Task: estimate the ωB97M-V/SMD//B3LYP-D4 result for breaking of the Si–O bond in the SiO2 model compound Si(OH)2F-OSi(OH)3 by HF combined with H3PO4 under aqueous conditions (explicit solvation by 3 extra waters, 1 molar etchant in preassociated form, associative channel) (remark: this method missed its lab check).
Answer: electronic energy ΔE of intermediate 2 (adduct) referenced to the free reactants -48.9 kJ/mol

Q: What does ωB97M-V/SMD//B3LYP-D4 give for the reaction of H2SO4 with Zr(OH)3–OZr(OH)3 (model compound for ZrO2) that cleaves the Zr–O linkage in aqueous solution (route starting with metal binding of the new group, in 1 M pre-associated etchant with 3 extra explicit solvent waters) (remark: this method missed its lab check; includes the metal's uptake of water; the metal may hold too few waters; forms with a further bridge, which can be much lower, were left out)?
A: The electronic energy of IM2 (uncleaved, with a new non-water group attached to the metal) relative to the sum of the isolated reactant energies is -244.6 kJ/mol and the third-step (H transfer) transition-state electronic energy relative to the reactants at infinite separation is -198.1 kJ/mol.